DFT results

Compound  Symmetry  measured  Method  Result
Mg6CdO7 (magnesium cadmium oxide)  R-3m  -  GGA-PBEsol  density 4.451 g/cm³; mean distance to the nearest neighbour 2.129 Å; lattice constant a 3.022 Å; lattice constant c 52.40 Å; mean distance from the Cd site to its 6 nearest neighbours 2.312 Å
CoCl2  P-3m1  CoCl2 (R-3m): density = 3.356 g/cm³ (given as specific gravity)  rVV10  density 3.474 g/cm³; mean distance to the nearest neighbour 2.455 Å; lattice constant a 3.564 Å; lattice constant c 5.643 Å; mean distance from the Cl site to its 3 nearest neighbours 2.455 Å
MgPbS2 (magnesium lead sulfide)  P-4m2  -  GGA-PBEsol  density 4.362 g/cm³; mean distance to the nearest neighbour 2.560 Å; lattice constant a 4.233 Å; lattice constant c 6.282 Å; mean distance from the Pb site to its 4 nearest neighbours 2.816 Å
Gd3TiC (gadolinium titanium carbide)  Pm-3m  -  GGA-PBE  density 7.034 g/cm³; mean distance to the nearest neighbour 2.711 Å; lattice constant a 5.007 Å; mean distance from the Ti site to its 12 nearest neighbours 3.540 Å